Relaxed structures from a DFT study of a free-standing (101) film of 8 cation layers cut from polar orthorhombic (Pca21) ZrO2; polar axis c, with 3 × (O added as a peroxide) on each face per 37 Å² cell

They can include metastable forms, forms that only their symmetry keeps from distorting, and reference structures, such as a clean host or a free molecule. Many lattices were held, and may come from another functional. Learned potentials proposed many of the starting structures, and made any amorphous part.

A film (38 O and 16 Zr atoms), relaxed in r2SCAN+rVV10:
54
Lattice="5.0622 0 0 0 7.3253 0 0 0 30.2" pbc="T T F"
O 1.511 6.26 6.988
O 4.727 3.896 7.606
O 1.748 2.343 7.759
O 2.723 6.155 7.844
O 2.984 1.661 8.221
Zr 1.508 4.463 8.3
Zr 1.396 0.362 8.612
O 3.799 4.005 8.719
O 0.417 5.978 9.334
O 0.348 1.344 10.073
Zr 3.683 2.326 10.232
O 2.137 4.04 10.23
O 2.678 0.142 10.289
Zr 3.799 5.614 10.493
O 4.646 3.901 11.212
O 2.697 2.119 11.985
O 4.783 6.536 12.02
Zr 1.41 0.331 12.092
O 2.414 5.62 12.238
Zr 1.349 3.75 12.327
O 0.326 1.95 12.859
O 2.425 0.281 13.856
O 0.314 4.547 13.916
Zr 3.745 5.754 13.928
O 2.708 3.685 14.078
Zr 3.805 1.866 14.214
O 4.846 0.032 14.64
O 2.721 5.746 15.703
O 4.881 2.549 15.794
Zr 1.395 3.841 15.795
O 2.458 1.771 15.977
Zr 1.351 7.318 15.98
O 0.313 5.448 16.514
O 2.564 3.841 17.441
O 0.143 0.511 17.545
Zr 3.737 1.977 17.788
Zr 3.769 5.461 17.824
O 2.646 7.267 17.835
O 4.867 3.627 18.325
Zr 1.241 0.08 19.406
O 2.362 2.039 19.362
O 2.311 5.352 19.514
O 4.782 5.981 19.688
Zr 1.133 3.627 19.848
O 4.89 1.512 19.897
O 4.192 3.708 20.881
O 2.294 0.083 21.152
Zr 3.436 5.655 21.321
Zr 3.599 1.703 21.514
O 1.664 2.924 21.79
O 1.64 4.395 21.773
O 4.643 7.221 22.144
O 4.135 3.84 22.353
O 3.995 0.692 23.212

A film (38 O and 16 Zr atoms), relaxed in r2SCAN+rVV10:
54
Lattice="5.0622 0 0 0 7.3253 0 0 0 30.2" pbc="T T F"
O 1.382 5.894 7.006
O 0.275 2.533 7.446
O 2.652 5.958 7.768
Zr 1.589 4.061 8.186
O 2.572 2.027 8.401
O 4.735 3.435 8.448
Zr 1.427 0.326 8.558
O 4.646 6.442 8.73
O 0.672 5.75 9.447
O 2.445 4.08 10.027
O 0.411 1.203 10.139
Zr 3.729 2.232 10.135
O 2.703 0.16 10.252
Zr 3.824 5.663 10.537
O 4.765 3.872 11.077
O 2.711 2.155 11.924
Zr 1.419 0.37 12.034
O 4.792 6.536 12.06
O 2.415 5.605 12.185
Zr 1.346 3.747 12.293
O 0.342 1.954 12.859
O 2.436 0.284 13.812
O 0.308 4.526 13.877
Zr 3.742 5.757 13.931
O 2.713 3.692 14.069
Zr 3.802 1.871 14.19
O 4.83 0.036 14.645
O 2.697 5.756 15.687
O 4.878 2.54 15.783
Zr 1.387 3.838 15.771
Zr 1.337 0.003 15.964
O 2.452 1.771 15.953
O 0.285 5.438 16.471
O 2.557 3.844 17.417
O 0.126 0.496 17.533
Zr 3.729 1.979 17.768
Zr 3.762 5.466 17.805
O 2.634 7.271 17.819
O 4.857 3.63 18.308
O 2.352 2.043 19.341
Zr 1.233 0.081 19.391
O 2.303 5.353 19.496
O 4.775 5.98 19.671
Zr 1.124 3.629 19.829
O 4.882 1.514 19.878
O 4.184 3.709 20.864
O 2.287 0.085 21.136
Zr 3.429 5.656 21.303
Zr 3.593 1.705 21.497
O 1.657 2.924 21.771
O 1.632 4.395 21.755
O 4.636 7.221 22.126
O 4.128 3.841 22.336
O 3.994 0.696 23.194
